DFT results

Within PW91, CaBe2As2 (P-3m1) is found to have a calculated minimum vertical band gap of 1.380 eV.
Within HSE06@PBE, α-Ga2O3 (R-3c) (-2% uniaxial strain along [0001]) is found to have a calculated minimum vertical band gap of 4.566 eV. Measurements on unstrained Ga2O3 (corundum, R-3c) find a smallest direct gap of 5.32 eV.
6H-ZnS ((0001)-plane biaxial strain: +1.6%, cell clamped out of plane) was studied in DFT-LDA, where its calculated minimum vertical band gap equals 2.124 eV. In experiments on unstrained ZnS (6H, P63mc), the band gap is 3.84 eV.
half-Heusler LuNiSb (F-43m) (+2.4% biaxial strain in the (111) plane) was studied in GGA-PBEsol (remark: doubtful: the gap is so narrow that the bands may be crossed or inverted), where its calculated minimum vertical band gap equals 1.122 eV.
hexagonal Al2SeS (P-6m2) (lattice parameters set to Ga2SeS values) was studied in GW (G0W0@PBEsol), where its calculated minimum vertical band gap equals 3.081 eV.
Within GW (G0W0@PBE), tetragonal H2O (P42nm) is found to have a calculated minimum vertical band gap of 9.069 eV. In the lab, H2O (ice, P63/mmc) shows an optical gap of 7.4 eV (ultraviolet absorption edge).
Within DFT-LDA, tetragonal Sn2MgO3 (P4/nmm) is found to have a calculated minimum vertical band gap of 1.477 eV.
tetragonal BaIn2HfO6 (P4/mmm) was studied in GGA-PBE, where its calculated minimum vertical band gap equals 1.846 eV.
tetragonal TlAlF4 (I4/mcm) (biaxially strained by +1.5% in the (110) plane) was studied in GGA-PBEsol, where its calculated minimum vertical band gap equals 4.078 eV.
hawleyite (CdS) (at 8 GPa) was studied in GGA-PBE, where its calculated minimum vertical band gap equals 1.228 eV. When CdS (sphalerite, F-43m) at ambient pressure is measured, the band gap is 2.42 eV (298 K).
Within r²SCAN, tetragonal HfSnO4 (P-421m) is found to have a calculated minimum vertical band gap of 3.353 eV.
TlNaCl2 (R-3m) (on the lattice of KNaCl2) was studied in GGA-PBE, where its calculated minimum vertical band gap equals 3.419 eV.
Within revPBE+D3(BJ), tetragonal Cs5SrCaP3 (I-4m2) is found to have a calculated minimum vertical band gap of 0.291 eV.
hexagonal GaNbC2 (P63mc) (biaxially strained by +3% in the (11-20) plane) was studied in WC, where its calculated minimum vertical band gap equals 0.692 eV.
SnSi4Ge11 (Pm) (+1% biaxial strain in the (010) plane) was studied in HSE, where its calculated minimum vertical band gap equals 0.586 eV.
wurtzite LiCl was studied in HSE06@PBE, where its calculated minimum vertical band gap equals 7.181 eV. In the lab, LiCl (Fm-3m) shows a band gap of 9.5 eV (approximate, exciton absorption not clearly separated, optical absorption).